crystal, case, theory, remark, result
pristine GaN(10-10), "ordered monolayer of the phosphonic acid C18H39O3P (R-PO(OH)2 → RPO3H* + H*, R = octadecyl, H* on a surface anion)", r2SCAN+rVV10 on rev-vdW-DF2 geometries, "this kind of calculation missed its lab check; at one density or more, protons moved, so the layer isn't quite the equation's product", "packing density with the lowest energy per molecule (out of 2.43, 3.04 and 4.06) 3.04 molecules/nm²"
Pt(111) (clean surface), "ordered monolayer of the phosphonic acid C11H25O4P (R-PO(OH)2 → RPO3H* + ½ H2, R = 11-hydroxyundecyl)", r2SCAN+rVV10 on rev-vdW-DF2 geometries, "this kind of calculation missed its lab check; at one density or more, includes a rearrangement of the surface", "packing density with the lowest energy per molecule (out of 3.75, 4.28 and 5) 5.00 molecules/nm²"
theta-TaN(0001) terminated by Ta, "ordered monolayer of the phosphonic acid C4H11O3P (R-PO(OH)2 → RPO3H* + ½ H2, R = butyl)", rev-vdW-DF2, "this kind of calculation missed its lab check; at one density or more, a head's P has sunk onto the metal, so it's no plain phosphonate; at one density or more, a proton has passed between the heads, so the equation gives their average form; at one density or more, a packing that reacted further is lower, so the layer may not last", "packing density with the lowest energy per molecule (out of 3.36, 3.84 and 4.48) 3.84 molecules/nm²"
W(110) (clean surface), "ordered monolayer of the amine C6H7N (R-NH2 → RNH2*, R = phenyl)", r2SCAN+rVV10 on rev-vdW-DF2 geometries, "this kind of calculation missed its lab check; at one density or more, a ring has leant over, and binds through its carbons", "packing density with the lowest energy per molecule (out of 3.54, 4.04 and 4.72) 3.54 molecules/nm²"
Rh(111) (clean surface), "ordered monolayer of the phosphonic acid C7H9O3P (R-PO(OH)2 → RPO3H* + ½ H2, R = benzyl)", r2SCAN+rVV10 on rev-vdW-DF2 geometries, this kind of calculation missed its lab check, "packing density with the lowest energy per molecule (out of 3.22, 4.02 and 4.6) 3.22 molecules/nm²"
bare monoclinic ZrO2(001), "ordered monolayer of the alcohol C8H18O (R-OH → RO* + H*, R = octyl, H* on a surface anion)", optB88-vdW on rev-vdW-DF2 geometries, this kind of calculation missed its lab check, packing density with the lowest energy per molecule (out of 2.48 and 3.73) 3.73 molecules/nm²
bare SnO2(110) in the rutile structure, "ordered monolayer of the amine C8H19N (R-NH2 → RNH2*, R = octyl)", rev-vdW-DF2, "this kind of calculation missed its lab check; sensitive to the slab's thickness; at one density or more, not every molecule is bonded to the surface", "packing density with the lowest energy per molecule (out of 2.33, 3.11 and 4.66) 2.33 molecules/nm²"
Ta(110) (clean surface), "ordered monolayer of the sulfonic acid C4H10O3S (R-SO3H → RSO3* + ½ H2, R = butyl)", BEEF-vdW on rev-vdW-DF2 geometries, this kind of calculation missed its lab check, "packing density with the lowest energy per molecule (out of 3.72, 4.35 and 5.21) 4.35 molecules/nm²"
"bare CoSi2(111), ending in a Si-Co-Si trilayer", "ordered monolayer of the amine C18H39N (R-NH2 → RNH2*, R = octadecyl)", rev-vdW-DF2, "this kind of calculation missed its lab check; at one density or more, not every molecule is bonded to the surface", "packing density with the lowest energy per molecule (out of 3.28, 4.1 and 5.47) 3.28 molecules/nm²"